Calculated properties

Compound  Symmetry  Theory  Remark  Mixing energy relative to Al2AsSb and Al2PSb in the R3m structure [meV atom⁻¹]
Al8As3PSb4  R3m  HSE03  doubtful: it includes the strain energy of another functional's geometry  1.065